DFT results

When Pb2Sn2HgS5 (space group Cm) (+1.5% equibiaxial strain in (001)) is calculated with PET-OMat-S (machine-learned potential), the strain energy is 1.632 meV/atom and the mean in-plane stress (negative in compression) is 0.646 GPa. We ran SevenNet-0 (machine-learned potential) on Cd7S3Te4 (space group R3m) and found that its mean atomic volume is 31.8 Å3/atom. We ran evGW@r²SCAN on Mg3PbZn2S6 (space group P1) (fixed Mg3HgZn2S6 cell) and found that its computed direct band gap is 3.602 eV. When BeHgZn2Se4 (space group R3m) is calculated with GGA-PBEsol, the mean atomic volume is 22.5 Å3/atom. We ran mBJ on SiSn (space group P63mc) (+2% biaxial strain in the (0001) plane) and found that its computed bandgap is 0.43 eV. We ran HSE06 on BaCaTaNbO6 (space group F-43m) (+3% uniaxial strain along [001]) and found that its electronic DOS in a window of about ±0.2 eV centered on the Fermi energy is 0.226 states/eV per atom, its strain energy is 10.43 meV/atom and its uniaxial tensile stress (negative in compression) is 8.188 GPa. When CsMg3ZnPAs2 (space group Pmm2) is calculated with GAM (remark: doubtful), the ε_∞ (isotropic average) is 7.783 and the static refractive index n(0) averaged over directions is 2.790. When CoNiAgSb4 (space group C2/m) (+0.5% equibiaxial strain in (010)) is calculated with r²SCAN, the maximum first-shell bond length around cobalt is 2.843 Å.